Computed values

With HISS, we obtain for TaWGe2Si2 (No. 12) a calculated band gap Eg of 0.00 eV.
Calculations on Cu2ZnSnS4 (Pmn21) with DFT (r2SCAN) yield a calculated band gap Eg of 0.39 eV.
With PBE0, we obtain for Y3Sc2Al2N7 (No. 166) a calculated band gap Eg of 1.76 eV.
Calculations on Hg2Zn2Se3Te (No. 115) with B1WC yield a calculated band gap Eg of 0.56 eV.